DFT results

decomposition of surface-bound CH2NH2 to CHNH2* and H* on Ru/Si-terminated CsCl-type RuSi (110) | harmonic transition-state theory on r2SCAN+rVV10//rev-vdW-DF2 (remark: the same calculation in rev-vdW-DF2 missed its lab check on barriers) | log₁₀ of the forward rate constant k_f (s⁻¹) at 200 °C 6.5 | log₁₀ of the forward rate constant k_f (s⁻¹) at 300 °C 7.5 | log₁₀ of the forward rate constant k_f (s⁻¹) at 400 °C 8.3 | base-10 logarithm of the per-site reverse rate constant in s⁻¹ at 300 °C and unit coverages 8.0
SiH4(a) + Br(a) → SiH3(a) + HBr(a) on tetragonal MoSi2(112) (Si-terminated) | harmonic transition-state theory on r2SCAN+rVV10//rev-vdW-DF2 (remark: the same calculation in rev-vdW-DF2 missed its lab check on barriers) | log10 of the forward rate coefficient in s⁻¹ per surface site at 200 °C, for unit coverages of the reactants -2.8 | log10 of the forward rate coefficient in s⁻¹ per surface site at 300 °C, for unit coverages of the reactants -0.3 | log10 of the forward rate coefficient in s⁻¹ per surface site at 400 °C, for unit coverages of the reactants 1.4 | base-10 logarithm of the per-site reverse rate constant in s⁻¹ at 300 °C and unit coverages 6.3
reaction cyclo[CH2CH2CH2CH2CH]* → cyclo[CH2CH2CH2CHCH]* + H* on Si-terminated C49-TiSi2(021) (axes a < c < b) | harmonic transition-state theory on RPBE//rev-vdW-DF2 (remark: the barrier may be too low, as DFT didn't follow the whole path) | log₁₀ of the forward rate constant k_f (s⁻¹) at 200 °C -3.5 | log₁₀ of the forward rate constant k_f (s⁻¹) at 300 °C -0.8 | log₁₀ of the forward rate constant k_f (s⁻¹) at 400 °C 1.2 | base-10 logarithm of the per-site reverse rate constant in s⁻¹ at 300 °C and unit coverages 1.4
the reaction HCOO* → HCO* + O* on Rh(211) | harmonic transition-state theory on rev-vdW-DF2 (remark: this method missed its lab check on barriers) | log₁₀ of the forward rate constant k_f (s⁻¹) at 200 °C -2.3 | log₁₀ of the forward rate constant k_f (s⁻¹) at 300 °C 0.3 | log₁₀ of the forward rate constant k_f (s⁻¹) at 400 °C 2.0 | base-10 logarithm of the per-site reverse rate constant in s⁻¹ at 300 °C and unit coverages 3.5
CH3CH(CH2)NCHCNC(CH2)CH3* → CH3CH(CH2)NCHCNC(CH2)CH2* + H* step on the Ni-terminated δ-Ni2Si(100) slab (axes b < a < c) | harmonic transition-state theory on RPBE//rev-vdW-DF2 | log₁₀ of the forward rate constant k_f (s⁻¹) at 200 °C 3.8 | log₁₀ of the forward rate constant k_f (s⁻¹) at 300 °C 5.3 | log₁₀ of the forward rate constant k_f (s⁻¹) at 400 °C 6.4 | base-10 logarithm of the per-site reverse rate constant in s⁻¹ at 300 °C and unit coverages 8.0
the reaction CF2* → CF* + F* on Ir(111) | harmonic transition-state theory on RPBE//rev-vdW-DF2 | log₁₀ of the forward rate constant k_f (s⁻¹) at 200 °C 8.7 | log₁₀ of the forward rate constant k_f (s⁻¹) at 300 °C 9.5 | log₁₀ of the forward rate constant k_f (s⁻¹) at 400 °C 10.0 | base-10 logarithm of the per-site reverse rate constant in s⁻¹ at 300 °C and unit coverages 4.2
Al(CH3)2Cl* dissociation into Al(CH3)Cl* and CH3* on Mo(321) | harmonic transition-state theory on r2SCAN+rVV10//rev-vdW-DF2 (remark: the same calculation in rev-vdW-DF2 missed its lab check on barriers; a lower path, on which other bonds change too, may exist; it probably has a faster way to split; further bonds break past the saddle) | log₁₀ of the forward rate constant k_f (s⁻¹) at 200 °C 9.8 | log₁₀ of the forward rate constant k_f (s⁻¹) at 300 °C 10.3 | log₁₀ of the forward rate constant k_f (s⁻¹) at 400 °C 10.7 | base-10 logarithm of the per-site reverse rate constant in s⁻¹ at 300 °C and unit coverages 4.0 | log10 of the reactive sticking probability at 300 °C 0.0
the reaction Al(CH3)3F* → Al(CH3)2F* + CH3* on Ru(0001) | harmonic transition-state theory on r2SCAN+rVV10//rev-vdW-DF2 (remark: the same calculation in rev-vdW-DF2 missed its lab check on barriers; a bond is so stretched that an adsorbate may be little more than its pieces; a pose with a barely broken bond is lower; a reactant or product has no intact minimum) | log₁₀ of the forward rate constant k_f (s⁻¹) at 200 °C 12.0 | log₁₀ of the forward rate constant k_f (s⁻¹) at 300 °C 12.0 | log₁₀ of the forward rate constant k_f (s⁻¹) at 400 °C 12.0
Al(CH3)* + H* → Al* + CH4* on Al/Sc-terminated Al3Sc(111) | harmonic transition-state theory on r2SCAN+rVV10//rev-vdW-DF2 (remark: the same calculation in rev-vdW-DF2 missed its lab check on barriers) | log10 of the forward rate coefficient in s⁻¹ per surface site at 200 °C, for unit coverages of the reactants -9.2 | log10 of the forward rate coefficient in s⁻¹ per surface site at 300 °C, for unit coverages of the reactants -5.3 | log10 of the forward rate coefficient in s⁻¹ per surface site at 400 °C, for unit coverages of the reactants -2.5 | base-10 logarithm of the per-site reverse rate constant in s⁻¹ at 300 °C and unit coverages -2.8
surface reaction Mo(NH2)I4(ads) → Mo(NH)I4(ads) + H(ads) on the Mo/N-terminated (001) plane of β-Mo2N | harmonic transition-state theory on rev-vdW-DF2 (remark: this method missed its lab check on barriers) | log₁₀ of the forward rate constant k_f (s⁻¹) at 200 °C 2.7 | log₁₀ of the forward rate constant k_f (s⁻¹) at 300 °C 4.6 | log₁₀ of the forward rate constant k_f (s⁻¹) at 400 °C 6.0
elementary step CH3CCHC(CH3)O* → CH3C(CH)O* + CH3C* on CoAl(110) with mixed Al/Co termination | harmonic transition-state theory on rev-vdW-DF2 (remark: this method missed its lab check on barriers) | log₁₀ of the forward rate constant k_f (s⁻¹) at 200 °C 8.7 | log₁₀ of the forward rate constant k_f (s⁻¹) at 300 °C 9.6 | log₁₀ of the forward rate constant k_f (s⁻¹) at 400 °C 10.2 | base-10 logarithm of the per-site reverse rate constant in s⁻¹ at 300 °C and unit coverages 2.6
reaction Ti(N(CH3)2)2(CH3)Cl* → Ti(N(CH3)2)2Cl* + CH3* on Al-terminated Al3Ti(110) | harmonic transition-state theory on r2SCAN+rVV10//rev-vdW-DF2 (remark: the same calculation in rev-vdW-DF2 missed its lab check on barriers) | log₁₀ of the forward rate constant k_f (s⁻¹) at 200 °C 7.7 | log₁₀ of the forward rate constant k_f (s⁻¹) at 300 °C 8.7 | log₁₀ of the forward rate constant k_f (s⁻¹) at 400 °C 9.4 | base-10 logarithm of the per-site reverse rate constant in s⁻¹ at 300 °C and unit coverages 5.4
surface step CH3N(CH3)CH2C(CH3)O* + O* → CH3N(CH3)CH2C(CH2)O* + OH* on the (111) face of copper | harmonic transition-state theory on optB88-vdW//rev-vdW-DF2 (remark: the same calculation in rev-vdW-DF2 missed its lab check on barriers; a lower minimum lies just before the saddle) | log10 of the forward rate coefficient in s⁻¹ per surface site at 200 °C, for unit coverages of the reactants 10.9 | log10 of the forward rate coefficient in s⁻¹ per surface site at 300 °C, for unit coverages of the reactants 11.0 | log10 of the forward rate coefficient in s⁻¹ per surface site at 400 °C, for unit coverages of the reactants 11.1
reaction TiCl4* + Al* → TiCl3* + AlCl* on Al-terminated γ-TiAl(110) | harmonic transition-state theory on optB88-vdW//rev-vdW-DF2 (remark: the same calculation in rev-vdW-DF2 missed its lab check on barriers; the saddle is only one stage's, and another may be higher; DFT didn't follow the whole path) | log10 of the forward rate coefficient in s⁻¹ per surface site at 200 °C, for unit coverages of the reactants 10.4 | log10 of the forward rate coefficient in s⁻¹ per surface site at 300 °C, for unit coverages of the reactants 10.8 | log10 of the forward rate coefficient in s⁻¹ per surface site at 400 °C, for unit coverages of the reactants 11.0 | base-10 logarithm of the per-site reverse rate constant in s⁻¹ at 300 °C and unit coverages 6.6
elementary step AlH(CH3)Cl* → AlHCl* + CH3* on NiAl(110) with mixed Al/Ni termination | harmonic transition-state theory on rev-vdW-DF2 (remark: this method missed its lab check on barriers) | log₁₀ of the forward rate constant k_f (s⁻¹) at 200 °C 4.2 | log₁₀ of the forward rate constant k_f (s⁻¹) at 300 °C 5.6 | log₁₀ of the forward rate constant k_f (s⁻¹) at 400 °C 6.5 | base-10 logarithm of the per-site reverse rate constant in s⁻¹ at 300 °C and unit coverages 11.7 | log10 of the reactive sticking probability at 300 °C 0.0
the reaction cyclo[CH2CH2CHCHCH]* → CpH* + H* on Al/Rh-terminated RhAl(110) | harmonic transition-state theory on optB88-vdW//rev-vdW-DF2 (remark: the same calculation in rev-vdW-DF2 missed its lab check on barriers) | log₁₀ of the forward rate constant k_f (s⁻¹) at 200 °C 7.1 | log₁₀ of the forward rate constant k_f (s⁻¹) at 300 °C 8.3 | log₁₀ of the forward rate constant k_f (s⁻¹) at 400 °C 9.0 | base-10 logarithm of the per-site reverse rate constant in s⁻¹ at 300 °C and unit coverages 5.2